PBEsol run on tetragonal Pd2CaPAs in I4mm, no. 107, (100) slab, 4.2 Å thick finished: DOS near EF (about ±0.2 eV) = 0.325 states/eV per atom
PBEsol run on tetragonal Au4RhY5 in P4/mmm, no. 123, (110) slab, 10.0 Å thick (remark: doubtful) finished: DOS near EF (about ±0.2 eV) = 0.742 states/eV per atom
LDA run on tetragonal In23CdSc4Y4 in I4/mmm, no. 139 finished: DOS near EF (about ±0.4 eV) = 0.447 states/eV per atom
r2SCAN+rVV10 run on InAlS2 in Pnma finished: a-axis lattice constant = 7.888 Å, unit-cell parameter b = 3.705 Å, cell parameter along the c axis = 13.00 Å
HSE06 run on tetragonal Sn2Ru in I4/mcm, no. 140, Mn substitutional on Sn, 1 out of 16 finished: DOS near EF (about ±0.4 eV) = 0.455 states/eV per atom, spin polarisation in the vicinity of the Fermi level = 3.65 %, total magnetization of the cell = 3.95 Bohr magnetons, maximum site-projected spin moment = 4.448 Bohr magnetons
r2SCAN run on L12 NiFe3, neutral missing Fe atom, 32-site supercell, μ_Ni at the Ni-rich limit finished: E_form = 1.46 eV
MACE-MPA-0 (machine-learned potential) run on hexagonal AuSrP in P-6m2, no. 187 (remark: without LO-TO splitting) finished: highest-frequency Γ mode without LO–TO splitting = 212 cm^-1
r2SCAN run on fcc rhodium, neutral Rh self-interstitial, 27 atoms per supercell, pure elements as reference finished: E_form = 7.87 eV
rVV10 run on triclinic InSrBF6 in P1, no. 1, 2D slab, 1L finished: average nearest-neighbor distance = 1.813 Å, geometric thickness (center to center of the outermost atoms) = 4.614 Å, a-axis lattice constant = 4.442 Å, unit-cell parameter b = 5.045 Å
r2SCAN run on hexagonal Al5W in P6322, no. 182, Hg substitutional on Al (site 1 of 3), 1 out of 30 finished: a-axis lattice constant = 4.899 Å, cell parameter along the c axis = 8.845 Å, average of the 12 shortest interatomic distances from the doping site = 2.831 Å, relative change in volume per atom = 1.369 %
PBEsol run on orthorhombic Mo2Nb4Si3Ge in Amm2, no. 38 finished: DOS near EF (about ±0.4 eV) = 0.632 states/eV per atom, VRH shear modulus G = 122.1 GPa, E_Hill = 307.8 GPa, highest Γ-point phonon frequency of the simulation cell = 458.2 cm^-1, ΔE_mix vs. P4/mbm Nb2MoSi2 and P4/mbm Nb2MoGe2 = 0.555 meV atom⁻¹, polycrystalline Poisson's ratio ν (Hill average) = 0.260
HSE06 run on monoclinic AgSbSeS2 in Cm, no. 8 (remark: doubtful: it includes the strain energy of another functional's geometry) finished: ΔHf = -0.07 eV/atom
r2SCAN run on TiTe in P4/nmm, sheet, 4 layers finished: workfunction = 3.83 eV
BEEF-vdW run on rhombohedral AlGa2BAs4 in R3m, no. 160, (11-20) slab, 5.8 Å thick finished: valence band maximum below the vacuum level = 4.92 eV
HSE06 run on hexagonal GaCuMn in P-62m, no. 189, (10-10) slab, 20.1 Å thick (remark: doubtful: it includes the strain energy of another functional's geometry) finished: specific surface energy = 1.11 J/m²
Stillinger-Weber (force field) run on monoclinic Hg4Cd4Se2TeS5 in Cm, no. 8 finished: volume per atom = 26.7 Å³/atom
r2SCAN+SOC run on monoclinic Zn2SrF6 in C2/m, no. 12, (010) slab, 6.0 Å thick finished: calculated smallest direct gap = 5.299 eV
r2SCAN run on monoclinic Ti6Ba2O13 in C2/m, no. 12 finished: a-axis lattice constant = 14.97 Å, unit-cell parameter b = 3.949 Å, cell parameter along the c axis = 9.092 Å
PET-OMat-S (machine-learned potential) run on Sr2AgAl in P21/m (remark: doubtful: it relaxed to a cell whose proportions differ from the given one's by over 8%) finished: bulk modulus K = 27 GPa
r2SCAN+D3(BJ)-ATM run on rhombohedral GaPtBa2 in R3m, no. 160, (11-20) slab, 9.0 Å thick finished: specific surface energy = 0.57 J/m²
LDA run on CaAg2GeF8 in Cmmm, (010) surface, 11.4 Å film (remark: doubtful: it includes the strain energy of another functional's geometry) finished: specific surface energy = 0.21 J/m²
r2SCAN+rVV10 run on 1T-HfS2 in P-3m1, Ir substituting for Hf, 1 in 9 finished: energy of substitution = 5.39 eV
LDA run on monoclinic W2S3Se in Cm, no. 8 finished: calculated VBM–CBM gap = 0.91 eV
rMS-RPBEl run on A15 AuV3, Lu substitutional on Au, 1 out of 8 finished: DOS near EF (about ±0.4 eV) = 1.309 states/eV per atom